DFT results

formula & space group & system & functional & remark & ΔH$_{f}$ (E$_{F}$ = E$_{VBM}$ + E$_{g}$/2) [eV] \\
\hline
tetragonal zinc orthotitanate & P4$_{3}$22, #95 & $\mathrm{V_{Ti}}$ defect, at the defect's most favorable μ limit & r²SCAN with HSE06 band edges & further charges may be stable & 4.58 \\
triclinic ordered Ga$_{1.5}$Al$_{0.5}$O$_{3}$ & P$\bar{1}$, #2 & $\mathrm{H_{i}}$ defect, at the defect's most favorable μ limit & r²SCAN with HSE06 band edges & - & 0.49 \\